First-principles data

1. initially bare W(110), then modified (added F: 7.1 per nm²), recoil ejection of W from the surface, kick along the outward normal to the W atom, which has 10 W-W and 2 W-F bonds to the surface and lies 1.55 Å below the highest atom, 0.85 nm² cell at 0 K, one trajectory after a recoil of 11.98 eV, the departing fragment being the kicked atoms with any ligands that hung on them, less any that have broken away: r2SCAN molecular dynamics maximum restoring force on the departing fragment 6.53 eV/Å, fragment rise at F_max 0.63 angstrom
2. hydroxylated monoclinic HfO2(-111), with 2.3 terminal OH and 2.3 bridging OH per nm², then modified (OH replaced by F: 4.6 per nm²), recoil ejection of HfF from the surface, kick along the outward normal to the group HfF as a whole with ligands that it shared with its neighbours, which has 5 Hf-O, 1 Hf-F and 1 F-Hf bonds to the surface and whose Hf lies 1.19 Å below the highest atom, 1.31 nm² cell at 0 K, one trajectory after a recoil of 19.54 eV, the departing fragment being the kicked atoms with any ligands that hung on them, less any that have broken away: r2SCAN molecular dynamics (remark: may be off, as the trajectory didn't conserve energy well) maximum restoring force on the departing fragment 7.34 eV/Å, fragment rise at F_max 1.01 angstrom
3. 1L MoS₂ with 8.6 F_S substitutions per nm², recoil ejection of MoF from the surface, one trajectory at a recoil energy of 10.65 eV, collective outward-normal kick to MoF including bridging ligands, 3 Mo-S, 2 Mo-F and 2 F-Mo surface bonds, Mo 1.90 Å below the highest atom, 1.40 nm² cell, 0 K, departing species defined as the kicked atoms and any ligands hanging on them, excluding any that split off: r2SCAN molecular dynamics maximum restoring force on the departing fragment 8.62 eV/Å, fragment rise at F_max 0.48 angstrom